DFT results

Crystal & Symmetry & System & Method & Remark & Formation energy [eV] \\
\hline
Al$_2$Ru & I4/mmm, tetragonal & neutral ruthenium-on-aluminum antisite defect, in-plane strain: -0.5% biaxial, plane: (001), cell size: 27 atoms, μ_Ru at the Ru-rich limit & GGA-PBEsol & - & 0.71 \\
TaWMo3P5 & P3m1 & neutral Mo vacancy (site 1 of 3), 30-atom cell, from the pure elements & LDA & - & 2.60 \\
ordered Ge$_{0.2}$Si$_{0.8}$C & Cm, monoclinic & neutral vacancy on the carbon sublattice (site 3 of 5), 30-atom simulation cell, with respect to the elemental phases & PET-OMat-S (machine-learned potential) & - & 3.35 \\
ordered GaP$_{0.5}$Sb$_{0.5}$ & R3m, rhombohedral & neutral lithium interstitial, 32-atom simulation cell, with respect to the elemental phases & GGA-PBEsol & doubtful: it includes the strain energy of another functional's geometry & -0.17 \\
ordered W$_{0.75}$Mo$_{0.25}$STe & P3m1, trigonal & neutral vacancy on the tellurium sublattice (site 2 of 4), 36-atom simulation cell, with respect to the elemental phases & PET-OMat-S (machine-learned potential) & doubtful: it includes the strain energy of another functional's geometry & 1.71 \\
Si$_4$GeC$_3$ & P$\bar{4}$3m, cubic & neutral interstitial carbon, 32-atom simulation cell, with respect to the elemental phases & r²SCAN & doubtful: it includes the strain energy of another functional's geometry & 1.92 \\
Ge7Si3 & Cm & neutral Ge vacancy (site 3 of 7), 30-atom cell, Ge-rich & LDA & doubtful: it includes the strain energy of another functional's geometry & 3.45 \\
Li4MoFe3P4 & Amm2 & neutral Li vacancy (next to 4 Fe and 5 P), 24-atom cell, from the pure elements & SevenNet-l3i5 (machine-learned potential) & - & 1.55 \\
rutile GeO$_2$ & - & neutral hydrogen interstitial, in the germanium-rich limit, using a cell of 24 atoms & MS2 & doubtful: it includes the strain energy of another functional's geometry & 2.01 \\
Bi$_4$Pt$_3$La$_3$ & I$\bar{4}$3d, cubic & neutral vacancy on the platinum sublattice, 40-atom simulation cell, with respect to the elemental phases & GGA-PBEsol & - & 1.14 \\
Cu$_2$H & C2/m, monoclinic & neutral vacancy on the hydrogen sublattice, in the hydrogen-rich limit, using a cell of 36 atoms & r²SCAN+D3(BJ)-ATM & doubtful: it includes the strain energy of another functional's geometry & -0.20 \\
VW2N3 & R32 & neutral W-on-V antisite, 24-atom cell, from the pure elements & r²SCAN & doubtful: it includes the strain energy of another functional's geometry & 3.19 \\
MnNaAs & P4/nmm, tetragonal & neutral vacancy on the arsenic sublattice, 24-atom simulation cell, with respect to the elemental phases & GGA-PBEsol & - & 3.38 \\
Ru$_3$WO$_8$ & Pmmm, orthorhombic & neutral vacancy on the oxygen sublattice (site 4 of 4), 24-atom simulation cell, with respect to the elemental phases & r²SCAN & doubtful: the cells may differ in a second way, such as a distortion that only some of them made, so their differences needn't come from the stated change & 4.82 \\
Sc4In3N7 & C2/m & neutral N vacancy (site 1 of 4), 42-atom cell, from the pure elements & GGA-PBE & - & 3.27 \\
V$_2$O$_5$ & Pnma, orthorhombic & neutral vacancy on the oxygen sublattice (site 1 of 4), in the oxygen-rich limit, using a cell of 28 atoms & GGA-PBE & - & 2.11 \\